MEAM (force field) gives Si$_{3}$C in P-4m2 an average volume per atom of 15.2 Å³ per atom.

DFT (PBEsol) predicts that the (110) surface of lithium titanium oxide LiTiO$_{2}$ in P4/mmm (film thickness 10.5 Å) has a vacuum work function of 2.35 eV.

DFT (PBEsol) gives the (100) surface of IrPtSi2 in Pmn21 (5.3 Å film) a vacuum work function of 4.93 eV.

MACE-MPA-0 (machine-learned potential) gives indium incorporated on the silicon sublattice (site 3 of 3) in Sn$_{2}$Si$_{5}$Ge$_{7}$ in Cm (on 1 of 10 sublattice sites) a substitutional energy of 0.55 eV.

DFT (PBE) gives the (001) surface of PtNi$_{3}$ intermetallic in C2/c (film thickness 3.7 Å) a vacuum work function of 5.19 eV.

HSE06+D3(BJ) gives a two-dimensional crystal of 4H-stannic sulfide in P6$_{3}$mc (1L) an EA of 4.95 eV. Measurements on SnS2 (P-3m1) find an electron affinity of 4.16 eV (single crystal, 300 K, slight surface contamination, possible band bending, XPS and IPES).

DFT-LDA gives a sheet of NbSSe (remark: doubtful) a vacuum work function of 5.05 eV.

DFT-LDA predicts that a two-dimensional crystal of ordered In$_{0.5}$Ga$_{0.5}$Se in Cm (1L) (remark: doubtful: it includes the strain energy of another functional's geometry) has an E$_{f}$ of -0.47 eV atom⁻¹.

PBE0@PBE predicts that AgSbBr4 in P2/m has a computed E$_{g}$^dir of 3.406 eV.

DFT (PBE) predicts that zinc incorporated on the aluminum sublattice in RhCuAl$_{4}$ intermetallic in I422 (on 1 of 16 sublattice sites) has an electronic density of states near the Fermi level (within about 0.4 eV) of 0.418 states/eV per atom.

DFT (PBE) gives nitrogen incorporated on the carbon sublattice (site 7 of 8) in ordered Sn$_{0.125}$Si$_{0.875}$C in R3m (12.5% N-doped) a computed largest eigenvalue gap in the neighborhood of the Fermi level of 0.677 eV and a computed E$_{LUMO}$ − E$_{HOMO}$ of 0.000 eV.

DFT-LDA gives the (110) surface of cesium mercury oxide Cs$_{2}$HgO$_{2}$ in I4/mmm (film thickness 12.8 Å) a computed bandgap of 1.90 eV.

WC gives the (110) surface of B2 CoAl in Pm-3m (10.1 Å film) an electronic density of states near the Fermi level (within about 0.2 eV) of 0.593 states/eV per atom.

SevenNet-0 (machine-learned potential) predicts that ordered Ba$_{0.5}$Ca$_{0.5}$SnO$_{3}$ in Fm-3m has an E$_{f}$ of -2.16 eV atom⁻¹.

HSE06 hybrid DFT predicts that antimony incorporated on the selenium sublattice (site 1 of 3) in La$_{3}$CuGeSe$_{7}$ in P6$_{3}$ (on 1 of 14 sublattice sites) has a computed largest eigenvalue gap in the neighborhood of the Fermi level of 1.340 eV, a computed E$_{LUMO}$ − E$_{HOMO}$ of 0.000 eV, a M$_{tot}$ per cell of 1 μB and a largest on-site spin moment of 0.309 μB. When undoped La3CuGeSe7 (hexagonal, P63) is measured, the band gap is 2.0 eV (approximate value).

LAK gives the (11-20) surface of InGa4P5 in R3m (7.8 Å film) (remark: doubtful: it includes the strain energy of another functional's geometry) a surface formation energy of 0.81 J/m^2.

DFT-LDA predicts that Th2S3-type Ti2O3 in Pnma (remark: doubtful: it includes the strain energy of another functional's geometry) has an E$_{f}$ of -3.32 eV atom⁻¹. Experimentally, Ti2O3 (corundum, R-3c) has a formation enthalpy of -367 kcal/mol.

DFT (PBEsol) gives the (100) surface of rutile titanium(IV) oxide (film thickness 9.2 Å) an EA of 5.26 eV. Measurements on TiO2 (rutile, P42/mnm) find an electron affinity of 3.9 eV (approximate).

PET-OMat-S (machine-learned potential) predicts that the (0001) surface of trigonal Te in P3121 (7.9 Å film) has a surface formation energy of 0.43 J/m^2.

DFT (PBE) predicts that ordered K$_{0.5}$Rb$_{0.5}$Au in Fm-3m has a computed E$_{LUMO}$ − E$_{HOMO}$ of 0.143 eV.

DFT (PBEsol) gives the (110) surface of CaSO4 in F-43m (12.0 Å film) an EA of 2.41 eV.

DFT (PBEsol) predicts that a neutral Ca vacancy in Ca3Ag3P2As in P31m (27-atom cell) has a computed E$_{LUMO}$ − E$_{HOMO}$ of 0.000 eV.

DFT (PBE) gives the beryllium zinc selenide BeZnSe$_{2}$ in P3m1 a cell parameter a of 3.851 Å and a lattice constant c of 6.373 Å.

DFT (PBEsol) predicts that the (11-20) surface of ordered In$_{0.4}$Ga$_{0.6}$P in R3m (film thickness 7.9 Å) has a surface formation energy of 0.71 J/m^2.